When the reaction H2O* + F* → HF* + OH* on Ru(0001) is calculated with optB88-vdW//rev-vdW-DF2 (remark: not checked against measurements), the reaction energy (each species adsorbed separately) is 0.29 eV.
We ran optB88-vdW//r²SCAN+rVV10 on the reaction MoOF4 → MoOF3* + F* at a full inhibitor layer of aniline (bound by aniline → C6H6N* + ½ H2; 2.6 per nm²), less one molecule per cell, on bare molybdenum(110) (1.54 nm² supercell) (remark: not checked against measurements; its electronic state is in doubt) and found that its reaction energy (from the separated reactants to the adsorbed products) is -4.54 eV.